Calculated properties

Calculations on zinc-site technetium in ZnO (charge +1, spin 2, about Cs symmetry, nucleus: Zn with 4 O at 1.95 to 2.01 Å, 3.06 Å from the atom with the most spin) with PBEsol on HSE06 geometries yield a ⁶⁷Zn quadrupolar coupling constant CQ of 17.2 MHz and a ∫(ρ↑ − ρ↓) dV over the atom's Voronoi cell of 0.011 electrons.

With HSE06, we obtain for the complex formed by aluminum-site zinc and an aluminum monovacancy in AlN (charge -1, spin 3/2, about Cs symmetry, nucleus: Zn with 4 N at 1.97 to 2.03 Å, part of the defect, 1.97 Å from the atom with the most spin) a ⁶⁷Zn quadrupolar coupling constant CQ of -5.24 MHz, a quadrupolar asymmetry parameter ηQ of 0.04, a ∫(ρ↑ − ρ↓) dV over the atom's Voronoi cell of 0.012 electrons, an atomic s spin population ρs (PAW sphere) of -0.004 electrons, an atomic p spin population ρp (PAW sphere) of -0.004 electrons and a Nd↑ − Nd↓ in the atom's PAW sphere of 0.022 electrons.